{"formula": "the reaction Al(CH3)2F* → Al(CH3)F* + CH3* on Pt(111)", "xc": "optB88-vdW//rev-vdW-DF2", "remark": "this method puts whole depositions too far uphill; a bond is so stretched that an adsorbate may be little more than its pieces", "reaction energy relative to isolated adsorbed species, without coadsorbate interactions [eV]": -0.50}
{"formula": "a-SiCN:H with 21 at.% H (modeled as Si46N32C26H28)", "case": "reaction Si-N + H2 → Si-H + H-N of one molecule with one Si-N bond, lowest of all such bonds tested", "xc": "rev-vdW-DF2 on r2SCAN+rVV10 geometries", "remark": "the same calculation in r2SCAN+rVV10 missed its lab check on reaction energies; the glass is a bond-switching model; this glass's gap and easiest reactions may be those of defects", "energy change on reaction, starting from the free gas and the gas-free glass (negative when favoured) [eV]": -0.73}
{"formula": "amorphous indium zinc oxide with an atomic In:Zn ratio of 1:3", "case": "O atom (bonded to 4 Zn at 1.93 to 2.04 Å), sample 5, generated by quenching, no defect introduced", "xc": "DFT (r2SCAN)", "remark": "such values missed their lab check; a learned potential made the glass", "¹⁷O quadrupole coupling constant (C_Q) [MHz]": -1.81, "quadrupole asymmetry parameter η": 0.09}
{"formula": "reaction Mo(PhEt)2* → Mo(PhEt)* + PhEt* on Mo(110) precovered with 9.1 O per nm²", "case": "1.75 nm² cell, PhEt: ethylbenzene", "xc": "rev-vdW-DF2", "remark": "this method missed its lab check on clean surfaces' barriers; the path may rise further; any barrier to entering the layer is left out; only an estimate, as no saddle converged", "saddle-point energy with respect to the gaseous reactant [eV]": -0.82}
{"formula": "the reaction (CH3)2NNH2* → CH3N(CH2)NH2* + H* on Ru(0001) precovered with 0.6 cymene per nm²", "case": "1.59 nm² cell, cymene: p-cymene", "xc": "r2SCAN+rVV10//rev-vdW-DF2", "remark": "the same calculation in rev-vdW-DF2 missed its lab check on clean surfaces' barriers; the clean surface's cell may differ in width", "transition-state energy relative to that on the clean surface, both referenced to the gas phase [eV]": 0.40}
{"formula": "oxygen-vacancy–hydrogen complex near the interface of an amorphous Al2O3 film on amorphous InGaZn4O7", "case": "0.4 Å deep in a-Al2O3, measured from interface 2", "xc": "hybrid DFT (HSE06)", "remark": "one site in one model; the defect moves or rebonds away from this site; a lower state of another sort isn't counted; an unsure charge correction; a lower structure may be missing; the passivant doesn't stay bonded at the defect; includes a wider rearrangement of the stack; not checked against measurements", "energy required to remove the H atom to a free atom, with the Fermi level at the VBM of amorphous InGaZn4O7 [eV]": 4.84, "binding energy of H relative to a free H atom (positive if bound), Fermi level at midgap of amorphous InGaZn4O7 [eV]": 3.60, "binding energy of H relative to a free H atom (positive if bound), Fermi level at the CBM of amorphous InGaZn4O7 [eV]": 2.36}
{"formula": "polar orthorhombic (Pca21) Hf0.5Zr0.5O2 with Ho on 12.5% of the cation sites and compensating vacancies on 3.12% of the O sites", "case": "stress-free, one quasi-random Hf14Zr14Ho4O62 cell, uniform polarization reversal with oxygen crossing the cation planes, through Pbcm", "xc": "DFT (PBEsol)", "remark": "not checked against measurements", "activation barrier for ferroelectric switching [meV per formula unit]": 164.0, "energy difference between the reversed and initial states at fixed dopant positions [meV per formula unit]": 20.6, "spontaneous polarisation along c, taken as half the switched charge [μC cm⁻²]": 70.2}
{"formula": "amorphous oxide with a metal composition of In:Ga:Zn = 2:3:1", "case": "O atom (bonded to 2 In and 1 Ga; 2.55 Å from the defect) at an O vacancy (charge 0; the missing O was bonded to 3 In and 1 Ga; nearest metals In at 1.7 Å, In at 2.3 Å, Ga at 2.5 Å, Ga at 2.8 Å and In at 2.8 Å)", "xc": "HSE06 on r2SCAN geometries", "remark": "such values missed their lab check; a learned potential made the glass", "¹⁷O quadrupole coupling constant (C_Q) [MHz]": 4.83}
{"formula": "gaseous ScCl3(thf)", "case": "name: trichloro(tetrahydrofuran)scandium", "xc": "G0W0@ωB97X-D3(BJ)//ωB97X-D3(BJ)", "remark": "not checked against measurements", "binding energy of occupied level 13, counted from the highest, with levels of like energy grouped [eV]": 16.4, "binding energy of occupied level 14, counted from the highest, with levels of like energy grouped [eV]": 16.6, "binding energy of occupied level 15, counted from the highest, with levels of like energy grouped [eV]": 18.5, "binding energy of occupied level 16, counted from the highest, with levels of like energy grouped [eV]": 21.2, "binding energy of occupied level 17, counted from the highest, with levels of like energy grouped [eV]": 21.3, "binding energy of occupied level 18, counted from the highest, with levels of like energy grouped [eV]": 23.6}
{"formula": "SiH4* scission to SiH3* + H* on Si-terminated IrSi (011) (axis convention b < a < c) precovered by 7.6 Si nm⁻²", "case": "cell cross-section 1.57 nm^2", "xc": "RPBE//rev-vdW-DF2", "reverse activation barrier from the separately adsorbed products [eV]": 1.26, "saddle-point energy with respect to the gaseous reactant [eV]": 0.49}
{"formula": "clean β-Ga2O3(010) slab", "case": "surface Ga atom (bonded to 4 O; 0.5 Å below the adsorbate-free surface's top heavy atom) beside reacted BCl3 (split into BCl2 (on Ga and O) and Cl (on Ga)), adsorption density 0.73 nm⁻²", "xc": "HSE06 ΔSCF on r2SCAN+rVV10 geometries", "remark": "its lab check passed, but had no case like this; the surface is metastable, as it has a lower form; its calibration, in a metal, may not carry over; other products may be lower", "EB(Ga 2p3/2) (adsorbate-free surface E_vac = 0, calibrated to one experimental line) [eV]": 1124.14}
{"formula": "amorphous In2O3", "case": "O atom (of a hydroxyl; neighbours In at 2.17 Å (which has 6 O), In at 2.21 Å (5 O), In at 2.38 Å (6 O); H at 0.971 Å; 0.97 Å from the defect) at interstitial H (charge +1; as a hydroxyl; nearest metals In at 2.7 Å, In at 2.7 Å, In at 2.7 Å, In at 3.2 Å and In at 3.8 Å), smeared by 1 eV, energy axis anchored to the peak position measured for ZnO", "xc": "r2SCAN with a full core hole", "remark": "not checked against measurements; a learned potential made the glass; the structure isn't a minimum in HSE06", "O K-edge absorption cross section at the 1st of 3 peaks [Mb]": 1.69, "maximum cross-section σ_max of O K-edge absorption peak 2 of 3 [Mb]": 0.92, "absolute height of the 3rd of 3 oxygen K-edge absorption peaks [Mb]": 0.51}